DFT results

Task: estimate the r2SCAN result for the Mg-N pair (Mg on Mo's site and interstitial N) in cubic molybdenum (Mo) (space group #229) (108-site supercell, pair separation 3.51 Å, 2 common host neighbors, N coordinated by 6 Mo) (remark: not checked against measurements; the interaction reaches far, so further shells and periodic images may matter).
Answer: binding energy (positive if they attract) 0.259 eV